Within PBEsol ΔSCF on r2SCAN+rVV10 geometries, a P atom (bonded to N and 2 Ta of the surface) of reacted PCl3 (split into P (on N and Ta) and 3 × Cl (on Ta)) on clean, distorted cubic TaN(100) surface (adsorption density 0.65 nm⁻²) (remark: not checked against measurements; the thin slab distorts; the surface is metastable, as it has a lower form; the slab is probably too thin, so it may be 0.4 eV off; other products may be lower) is found to have a work-function-corrected P 2p3/2 binding energy shift vs. P with 3 bonded Cl neighbours in PCl3 vapour (Φ of the adsorbate-free surface added) of -7.12 eV.